DFT results

Within BLYP, BaMgC2O6 (R-3, #148) is found to have a lowest optical phonon frequency at Γ (imaginary shown as negative) of 50.39 cm⁻¹.
Within rev-vdW-DF2, W3Ta4Mo5 (Imm2) (remark: doubtful: it includes the strain energy of another functional's geometry) is found to have a ΔEf of -0.12 eV/atom.
Li7Sb (P-6m2) (on the lattice of Mg7Sb) was studied in LDA, where its electronic density of states near the Fermi level (within about 0.2 eV) equals 0.306 states/eV per atom.
Within LDA, InGa3PBi3 (Amm2) is found to have an electronic density of states near the Fermi level (within about 0.2 eV) of 0.220 states/eV per atom.
Within SevenNet-0 (machine-learned potential), Pd3Cu5 (Cmmm, #65) (+2.4% axial strain along [001] at fixed cross-section) (remark: without LO-TO splitting) is found to have a top zone-centre optical mode of 207 cm⁻¹.
Ga3AlN2Sb2 (R3m, #160) was studied in r2SCAN (remark: doubtful), where its electronic density of states near the Fermi level (within about 0.2 eV) equals 0.234 states/eV per atom.
Mo2TiSi3 (Amm2, #38) (+1.5% uniaxial deformation along [010]) was studied in r2SCAN (remark: without LO-TO splitting), where its top zone-centre optical mode equals 399 cm⁻¹.
CsSrCl3 (P4/mbm) was studied in ωB97X, where its V/N equals 35.5 Å³ per atom.
Within r2SCAN+D3(BJ)-ATM, MgCd2Zn3Te6 (Cm) is found to have a V/N of 31.1 Å³ per atom.
lithium peroxide (P4_2/mnm, #136) (-1.6% uniaxial deformation along [100]) was studied in AM05, where its lowest optical phonon frequency at Γ (imaginary shown as negative) equals 109.1 cm⁻¹.
Within SCAN, MgRhZn (Imma, #74) is found to have a V/N of 15.3 Å³ per atom.
K3VO4 (Imm2) was studied in r2SCAN, where its crystal density equals 2.505 g cm⁻³, its nearest-neighbor distance averaged over all atoms equals 2.014 Å, its a-axis length equals 5.968 Å, its unit-cell edge length b equals 8.204 Å, its c equals 6.288 Å and its average first-shell bond length around the K site equals 2.670 Å.
GaAl2BN4 (P3m1, #156) was studied in PBEsol, where its lowest optical phonon frequency at Γ (imaginary shown as negative) equals 127.5 cm⁻¹, its mean electronic dielectric constant ε∞ equals 5.049, its n_avg (long-wavelength limit, mean over directions) equals 2.247 and its birefringence Δn (ne − no) equals 0.012.
Rb3ClBr2 (P-3m1, #164) (P = 0.5 GPa) was studied in PBEsol, where its lowest optical phonon frequency at Γ (imaginary shown as negative) equals 50.75 cm⁻¹, its mean electronic dielectric constant ε∞ equals 2.570, its n_avg (long-wavelength limit, mean over directions) equals 1.603 and its birefringence Δn (ne − no) equals -0.001.
NiIn2 (Fm-3m, #225) (+2% equibiaxial strain in (001)) was studied in WC, where its lowest optical phonon frequency at Γ (imaginary shown as negative) equals 132.8 cm⁻¹.
Within r2SCAN+D3(BJ), lanthanum hafnate pyrochlore is found to have a ΔEf of -3.88 eV/atom.
Within rVV10, TaW3Se7Te (P3m1, #156) is found to have a c33 of 57.81 GPa, a c44 of 13.27 GPa and a Poisson's ratio (Voigt–Reuss–Hill average) of 0.244.
KYPo2 (P63/mmc) was studied in r2SCAN, where its static relative permittivity equals 13.0.
NbAgCo3Ni (R3m, #160) was studied in WC, where its net magnetic moment μ equals 0.45 μB/atom.
lithium aluminum disulfide (P-4m2, #115) was studied in TM, where its V/N equals 19.1 Å³ per atom.
Sr2HgO3 (R-3m, #166) (using the Ba2HgO3 cell parameters) was studied in HSE06, where its calculated band gap equals 3.28 eV.
ScIn3AlN5 (R3m, #160) (+1% uniaxial deformation along [1-100]) was studied in PBEsol, where its energy difference ΔE with respect to the unstrained lattice equals 0.684 meV atom⁻¹ and its uniaxial normal stress (compression negative) equals 1.553 GPa.
WC-type ruthenium monoboride was studied in PBEsol, where its Debye temperature (elastic) equals 703.0 K.
RbKZn2As2 (P-3m1, #164) (using the RbKZn2P2 cell parameters) was studied in HSE06, where its calculated band gap equals 1.22 eV.